scandium iridium palladium germanide (Sc2IrPd3Ge4) (space group #115), recoil-free γ-ray resonance absorption by iridium-193 by r²SCAN -> isomer shift at Ir nuclei with respect to a metallic Ir absorber -0.42 mm/s
yttrium ruthenium germanide (YRuGe) (space group #62) by r²SCAN -> ωp 2.94 eV, r.m.s. Fermi speed 2.76 ×10⁵ m/s, ρλ 17.0 ×10⁻¹⁶ Ω m², lowest Drude plasma frequency 2.12 eV, highest plasma frequency ωp in any direction 3.71 eV, ρ × λ (best axis) 11.7 ×10⁻¹⁶ Ω m²
manganese platinum oxide (Mn3PtO8) (space group #166) by r2SCAN+U+rVV10 -> calculated band gap 1.42 eV
manganese aluminum boride (Mn3AlB4) (space group #47) by r²SCAN -> logarithmic volume derivative of the magnetic moment 2.34, hydrostatic bulk modulus 137 GPa
GaGeI (space group #63) by r2SCAN + SOC -> spin splitting ΔEVB 0.00 meV, valence-band linear Rashba/Dresselhaus spin-splitting coefficient 0.00 eV Å, spin-orbit-induced spin splitting in the conduction band 0.00 meV, conduction-band spin-splitting coefficient α 0.00 eV Å
Ca-Pt-Al compound CaPtAl11 (space group #12) by r²SCAN -> optical absorption per unit volume of a small spherical particle in water between 400 and 700 nm 7.1 μm²/μm³, optical absorption per unit volume of a small spherical particle in water between 700 and 1350 nm 1.9 μm²/μm³
Au-Pd-Sn compound Au2PdSn (space group #123) by r²SCAN -> ωp 6.62 eV, r.m.s. Fermi speed 8.41 ×10⁵ m/s, ρλ 9.67 ×10⁻¹⁶ Ω m², lowest Drude plasma frequency 6.61 eV, highest plasma frequency ωp in any direction 6.63 eV, ρ × λ (best axis) 9.02 ×10⁻¹⁶ Ω m²
rubidium americium chloride (RbAm2Cl6) (space group #162) by r2SCAN+rVV10 -> m(Am) 6.15 μ_B
La-Mg-Al compound La3MgAl (space group #63) by r²SCAN -> ωp 2.14 eV, r.m.s. Fermi speed 2.78 ×10⁵ m/s, ρλ 31.8 ×10⁻¹⁶ Ω m², lowest Drude plasma frequency 1.18 eV, highest plasma frequency ωp in any direction 2.55 eV, ρ × λ (best axis) 23.1 ×10⁻¹⁶ Ω m²
Ni-Au-Ga compound NiAuGa (space group #63) by r²SCAN -> magnitude of CQ(Ga) 26.4 MHz, position of the highest-frequency peak in the gallium NQR spectrum 15.2 MHz
Ca-Pd-Ag compound Ca4PdAg3 (space group #123) by r²SCAN -> EFG Vzz (Pd) -1.56 ×10²¹ V/m², EFG asymmetry parameter η at the Pd site 0.00, magnitude of CQ(Pd) 25.0 MHz, position of the highest-frequency peak in the palladium NQR spectrum 7.49 MHz
Ba3WO5Cl2 (space group #63) by r2SCAN shifted to the HSE06 gap -> static refractive index n(0) 1.84, high-frequency dielectric constant 3.40, n at 589 nm 1.87, optical anisotropy Δn in the long-wavelength limit 0.038, birefringence at a wavelength of 589 nm 0.044, νd 40
magnesium copper phosphide (Mg3Cu4P4) (space group #71) by r²SCAN -> density of states at the Fermi energy 0.21 per eV per atom
Cu-Zn compound CuZn3 (space group #194) by r²SCAN -> optical absorption per unit volume of a small spherical particle in water between 400 and 700 nm 12 μm²/μm³, optical absorption per unit volume of a small spherical particle in water between 700 and 1350 nm 3.1 μm²/μm³
lanthanum iron boride (La3Fe8B6) (space group #69) by r²SCAN -> total magnetic moment per atom 0.00 μB/atom
Ta4GeSiC2 (space group P-6m2) by r²SCAN -> average volume of tantalum atoms by Bader partitioning 12.8 Å^3, average volume of germanium atoms by Bader partitioning 19.2 Å^3, average volume of silicon atoms by Bader partitioning 18.1 Å^3, average volume of carbon atoms by Bader partitioning 11.4 Å^3
Rh-Pt compound Rh3Pt4 (space group #71) by r²SCAN -> shortest Pt–Pt distance 2.73 Å, shortest Rh–Rh distance 2.73 Å
Cu-Ag compound Cu3Ag (space group #129) by r²SCAN -> imaginary part of the interband dielectric function at 3 eV 5.8, imaginary part of the interband dielectric function at 5 eV 5.6
Y2P4O13 (space group C2221) by r2SCAN + SOC -> spin splitting ΔEVB 0.00 meV, spin-orbit-induced spin splitting in the conduction band 0.00 meV
La-Mg-In compound La2Mg6In3 (space group #189) by r²SCAN -> unscreened plasma energy of the conduction electrons 2.93 eV, minimum unscreened plasma energy over polarizations 2.76 eV, lowest bulk plasmon energy 11.25 eV, plasmonic figure of merit −ε′/ε″ at 633 nm 0.30, total solar absorptance of an opaque surface 39 %, daylight transmission at 10 nm thickness 25 %
manganese indium tin oxide (MnIn2SnO6) (space group #146) by r2SCAN+U -> calculated minimum vertical gap between the valence and conduction bands 0.79 eV, calculated band-gap energy (incl. SOC) 0.79 eV
Rh2SnSi (space group P21/c) by r²SCAN -> unscreened plasma energy of the conduction electrons 3.83 eV, minimum unscreened plasma energy over polarizations 2.61 eV, lowest bulk plasmon energy 19.04 eV, total solar absorptance of an opaque surface 49 %, daylight transmission at 10 nm thickness 26 %, bandwidth of hyperbolic dispersion 0.00 eV
sodium chromium hafnium sulfide (Na2Cr2HfS6) (space group #12) by r2SCAN shifted to the HSE06 gap -> refractive index n for 589 nm light polarised normal to (001) 2.45, refractive index n along [010] at λ = 589 nm 2.95, real part of the refractive index for E ∥ a at 589 nm 2.97
sodium thallium lead chloride (NaTlPbCl6) (space group #163) by r2SCAN+rVV10 -> E_above_hull 32 meV per atom, energy of cohesion 2.96 eV per atom, ρ_calc 4.29 g/cm3, heat of formation with spin-orbit effects included -1.306 eV per atom
sodium lithium tungsten sulfide (NaLiWS4) (space group #63) by r2SCAN+rVV10 -> average volume of sodium atoms by Bader partitioning 9.2 Å^3, average volume of lithium atoms by Bader partitioning 4.0 Å^3, average volume of tungsten atoms by Bader partitioning 15.3 Å^3, average volume of sulfur atoms by Bader partitioning 34.8 Å^3
HoAlTeO6 (space group #163) by r²SCAN -> electron band mass 0.58 m₀
Ba4NTe2 (space group #139) by r2SCAN+rVV10 -> dNN(Ba–N) 2.70 Å, dNN(Ba–Te) 3.53 Å
Cs2TeI4Br2 (space group #139) by r2SCAN+rVV10 -> mean Bader effective charge QB of Cs 0.85 e, mean Bader effective charge QB of Te 1.08 e, mean Bader effective charge QB of I -0.42 e, mean Bader effective charge QB of Br -0.54 e
Ti-Pd-Zn compound TiPd8Zn2 (space group #71) by r²SCAN -> imaginary part of the interband dielectric function at 3 eV 14, imaginary part of the interband dielectric function at 5 eV 5.3
yttrium aluminum selenide (YAlSe3) (space group #40) by r2SCAN+rVV10 -> density of states effective mass of holes 1.8 m₀, NV (300 K) 6.2e+19 cm⁻³, energy offset between the first and second valence bands 0.00 eV
La-Rh-Ir-Pt compound La6RhIr2Pt (space group #146) by r²SCAN -> elastic constant C11 72.4 GPa, elastic constant C12 39.8 GPa, elastic constant C13 37.2 GPa, elastic constant C33 68.9 GPa, elastic constant C44 22.2 GPa, elastic constant C14 -0.7 GPa
Sc4BBi2 (space group #139) by r²SCAN -> colour parameter L* 69, CIELAB a* 3, CIELAB b* (+ yellow, − blue) -3, CIELAB chroma C* 5